## cobalt disilicide in Fm-3m, fluorite phase, compressive loading parallel to [100], uniaxial stress condition
r2SCAN results
remark: not checked against measurements; approximate; only a few wavevectors were tested
ideal strength (true stress, limited by elastic instability): 35.1 GPa
compressive strain (L_0 − L)/L_0 at the first loss of stability: 12.2 %

## aqueous HF + Si(OH)₃(OHf(OH)₃) reaction that gives SiF(OH)₃ + Hf(OH)₄, 1 mol dm⁻³ in pure water, undissociated forms, no explicit solvent
r²SCAN-D4/SMD//B3LYP-D4 results
remark: checked against only a few measurements; the continuum hydrates HF too weakly
reaction free energy at 25 °C: -23.0 kJ/mol

## the reaction SiH2CH3* → CH3* + SiH2* on Si-terminated Mo5Si3(110)
r²SCAN+rVV10//rev-vdW-DF2 results
remark: the same calculation in rev-vdW-DF2 missed its lab check
intrinsic activation energy of the surface step, from the adsorbed reactant: 1.84 eV

## gaseous MgMeCl, name: chloro(methyl)magnesium
ωB97X-D3(BJ) results
Hirshfeld charge on Mg: 0.67 e
Hirshfeld charge on the CH₃ ligand: -0.29 e
Hirshfeld charge on Cl: -0.38 e

## Y-doped wurtzite GaN with Y on 8.33% of cation sites, (0001) thin film under +2% biaxial strain, one quasirandom Ga₄₄Y₄N₄₈ supercell
r²SCAN+rVV10 results
remark: not checked against measurements
cell parameter a: 3.296 angstrom
c-axis length: 5.143 angstrom

## SeWS/SWSe bilayer of Janus WSSe in the AbA BcB configuration, registry given bottom first, anions in caps
LDA results
remark: not checked against measurements
absolute VBM position (referenced to the vacuum above): -4.715 eV
CBM vs. vacuum (top surface): -3.736 eV

## thermal ALD of NiAl on Al/Ni-terminated NiAl(110) from NiCl2, then Al(CH3)3, doses: 10 Pa for 2 s then 100 Pa for 10 s, with 5 s purges
a mean-field microkinetic model on rev-vdW-DF2 (worse than guessing on published processes) results
remark: this model missed its lab check; growth from the precursor alone may be false; saturation is unsure, as dense layers rebuild the surface; self-limited growth, off the film's composition, with solid C favoured; growth may be false, as a reactant would probably just condense
net Al gain per ALD cycle at a substrate temperature of 200 °C: 0.00 atoms/nm²
net Ni gain per ALD cycle at a substrate temperature of 200 °C: 1.2 atoms/nm²

## clean ruthenium (0001) surface, reaction SiMe3(OMe) → SiMe3* + OMe* (SiMe3(OMe) = methoxytrimethylsilane), 1.01 nm² supercell, gas pressure 10 Pa
transition-state theory on r²SCAN+rVV10 results
remark: this method missed its lab check on sticking probabilities; from a constrained structure, not a true saddle; with estimated vibrations
log10(ν / s⁻¹) of the reaction out of the adsorbed state at 250 °C: 12.5
log10 of the surface reaction rate constant relative to the adsorbed state, k in s⁻¹, T = 250 °C: 5.8

## amorphous InGaZnO₄ quenched at 3 K/ps, O atom (bonded to 3 In; 3.60 Å from the defect) at interstitial H (charge -1; as a hydroxyl; nearest metals Ga at 2.4 Å, In at 2.7 Å, Ga at 2.7 Å, In at 2.9 Å and Ga at 3.2 Å)
LAK on r²SCAN geometries results
remark: such values missed their lab check; a learned potential made the glass; it may ionize in a larger cell; metals trap two of the electrons, and in HSE06 such forms are almost never as stable as charge +1
oxygen-17 quadrupolar coupling C_Q: 4.72 MHz

## Q³ α-cristobalite SiO₂(101) surface (4.9 SiOH nm⁻²), band of the Si-O stretch of OH bonded to Si (mixed with the motion of the slab's own bonds; the higher in wavenumber of 2 such; one mode per cell) at the reacting site after the step O-SiH2I* + H2O → O-SiH2(OH)* + HI (earlier: SiH2I2 binds at O-H and loses I as HI), simulation cell of 1.6 nm²
rev-vdW-DF2 results
remark: such values missed their lab check in r2SCAN+rVV10; the product may have lower forms
harmonic frequency: 920 cm^-1

## silicon, point defect Cl_Si, charge +2, spin 1/2, about C2v symmetry, nucleus: Si with 4 Si at 2.35 to 2.37 Å, 3.54 Å from the atom with the most spin, mean of 4 alike
PBEsol on HSE06 geometries results
remark: another electronic state than HSE06's; the isotropic part lacks core polarization
A_iso(²⁹Si): -1.45 MHz
anisotropic ²⁹Si hyperfine constant b (A∥ = a + 2b): -0.75 MHz

## zinc blende AlN with Ca on 12.5% of the cation sites and Ge on 12.5% of the cation sites, stress-free, one quasi-random Al36Ca6Ge6N48 cell
PBEsol results
remark: not checked against measurements
cell parameter a: 4.485 angstrom

## reaction Co(CH3CH(CH2)CH3)(tmeda)Cl* + H* → Co(tmeda)Cl* + CH3CH(CH3)CH3* on Al/Co-terminated CoAl(110), tmeda: tetramethylethylenediamine
r²SCAN+rVV10//rev-vdW-DF2 results
remark: the same calculation in rev-vdW-DF2 missed its lab check; a bond is so stretched that an adsorbate may be little more than its pieces; the energy of spin polarization is rev-vdW-DF2's; may be too high, as its change with spin is borrowed; the barrier may be far too high, as the path may not begin at the reactant's lowest pose; the path may not begin at the reactant's pose; the slab's lower magnetic state isn't used; further bonds break past the saddle
barrier height from the separately adsorbed reactants: 1.22 eV

## niobium mononitride in Fm-3m, under (111)[11-2] shear, all other stress components relaxed
r2SCAN results
remark: in r2SCAN the structure is unstable, or nearly so, even before it's strained
shear force per unit deformed area at 1.4% shear strain: 1.87 GPa
shear force per unit deformed area at 3.5% shear strain: 4.90 GPa
shear force per unit deformed area at 7% shear strain: 9.05 GPa
shear force per unit deformed area at 8.8% shear strain: 10.6 GPa
shear force per unit deformed area at 9.4% shear strain: 10.7 GPa
shear force per unit deformed area at 10.5% shear strain: 10.3 GPa

## amorphous In-Zn oxide (In:Zn = 1:3), Zn atom (neighbours O at 1.93, 1.94 and 2.04 Å; H at 1.59 Å; nearest metal Zn at 2.64 Å; 1.59 Å from the defect) at an O vacancy holding two H (charge 0; as two H on metals; the missing O was bonded to 2 In and 2 Zn; nearest metals Zn at 1.9 Å, Zn at 2.3 Å, In at 2.4 Å, In at 2.6 Å and Zn at 2.7 Å)
LAK on r²SCAN geometries results
remark: such values missed their lab check; a learned potential made the glass; includes a lasting rearrangement of the glass
electric quadrupole interaction constant C_Q(⁶⁷Zn): 18.3 MHz
quadrupolar asymmetry parameter η_Q: 0.79

## an interstitial O2 molecule in amorphous In-Ga-Zn oxide (In:Ga:Zn = 2:1:2), mean over sites beside voids, Fermi level at the conduction band minimum, against O2 gas
HSE06 results
remark: a learned potential made the glass; not checked against measurements, and a related check on crystals missed; without dispersion
formation energy in charge state 0: 1.20 eV
formation energy in charge state -1: 0.60 eV
formation energy in charge state -2: 0.35 eV

## gaseous Co(MeCp)(CO)2⁻, doublet, anion of: dicarbonyl(methylcyclopentadienyl)cobalt
ωB97X-D3(BJ) results
Hirshfeld charge on Co: -0.05 e
sum of Hirshfeld atomic charges over the MeCp ligand: -0.47 e
Hirshfeld charge q(CO) of each carbonyl ligand: -0.24 e
Hirshfeld spin population ρ_spin(Co): 1.20
Hirshfeld spin population (N_α − N_β) of the CpMe moiety: 0.15
Hirshfeld spin population on each CO ligand: -0.18

## a-InGaZnO (In:Ga:Zn = 4:2:3), In atom (bonded to 5 O at 2.07 to 2.27 Å), no defects, quench #4
r²SCAN with semicore states results
remark: such values missed their lab check, which had only other elements; a learned potential made the glass
C_Q(¹¹⁵In): 228 MHz

## F_O in amorphous In-Ga-Zn-O (In:Ga:Zn = 1:3:6), O site whose first coordination shell was Ga, Ga, Zn and In at 1.87, 1.92, 2.02 and 2.42 Å, respectively
r2SCAN results
remark: a learned potential made the glass; not checked against measurements; one site in one model; may include the glass's own relaxation; the ion has left its site, so it's more like an interstitial near a neutral vacancy
(1+/1-) charge transition level below the CBM: -0.69 eV

## Ar–Tl pair (neutral atoms, isolated), lowest-energy state found, classical scattering from the repulsive branch, as a function of c.m. collision energy
scalar-relativistic CCSD(T) results
remark: not checked against measurements
σ_m at 100 eV: 4.79 Å²
σ_m at 300 eV: 2.87 Å²
σ_m at 1000 eV: 1.55 Å²

## polar orthorhombic (Pca21) ZrO2 with Al on 6.25% of the cation sites and compensating vacancies on 1.56% of the O sites, clamped to the polar phase's (111) plane at -1% biaxial strain, in its own lowest orientation, one quasi-random Zr30Al2O63 cell
PBEsol results
remark: not checked against measurements; the polar phase is strongly distorted; the best-oriented polar phase is strongly distorted
relative energy with respect to the ferroelectric Pca2_1 film: 0.0 meV per formula unit

## t-phase HfO₂ (P42/nmc) with 3.12% Mg (cation-site basis) and 1.56% compensating O vacancies (O-site basis), coherent with the (111) plane of the polar phase at +1% biaxial strain, in its own most stable orientation, one SQS supercell (Hf₃₁MgO₆₃)
r²SCAN+rVV10 results
remark: the tetragonal cell is distorted, and is tetragonal only on average
mean atomic charge of Mg from Bader analysis: 1.77 e
mean atomic charge of Hf from Bader analysis: 2.73 e
mean atomic charge of O from Bader analysis: -1.37 e

## bixbyite In2O3 in Ia-3, C on O's site next to a vacancy of O, charge +1, spin 1/2, about C1 symmetry, nucleus: In with 5 O at 2.18 to 2.26 Å and 1 C at 2.21 Å, 2.21 Å from the atom with the most spin
DD-PBE0 on HSE06 geometries results
remark: this charge is never the stable one; the isotropic part lacks core polarization
A_iso(¹¹⁵In): -73.7 MHz
¹¹⁵In dipolar hyperfine coupling T (A∥ = A_iso + 2T): 7.81 MHz

## cubic yttrium(III) oxide, point defect Na_Y, Wyckoff 8a site, 6-fold coordinated by O, mean neighbour distance 2.28 Å
r²SCAN with HSE06 band edges + a polaron self-interaction correction results
remark: the host's gap may be too narrow; the carriers probably lie mostly on the host's atoms
(1-/2-) charge transition level above the VBM: 1.52 eV
(1-/2-) charge transition level below the CBM: 4.14 eV